First-principles data

Q: What does r2SCAN meta-GGA give for an O atom (of a hydroxyl; neighbours Ga at 1.89 Å (which has 5 O), In at 2.27 Å (6 O), Ga at 2.31 Å (5 O); H at 1.002 Å; 1.0 Å from the defect) at interstitial H (charge +1; as a hydroxyl; nearest metals Ga at 2.5 Å, Ga at 2.6 Å, Ga at 2.7 Å, In at 2.8 Å and Zn at 2.8 Å) in melt-quenched amorphous InGaZnO4 (quench rate 270 K/ps) (remark: not checked against measurements; a learned potential made the glass; without the cell's charged background, about 0.2 eV higher per unit of positive charge; with the core hole its sign may differ)?
A: The O 1s binding energy shift in the initial-state approximation, relative to the O mean in the pristine film is 0.63 eV and the ΔEB(O 1s, initial state) with respect to the same site in the defect-free cell is 1.22 eV.